* monoclinic CaCdNb4O12 (C2/m, no. 12), ε_[010] = -1.5%, uniaxial: r²SCAN0 computed minimum direct band gap 5.989 eV
* orthorhombic Fe4Pt3Pd (Pmmm, no. 47): r²SCAN electronic density of states near the Fermi level (within about 0.2 eV) 0.611 states/eV per atom, spin polarisation near the Fermi level -55.56 %, G_VRH 84.54 GPa, modulus of elasticity (Hill average) 223.2 GPa, maximum local spin moment 3.290 μ_B, isotropic Poisson ratio (VRH) 0.320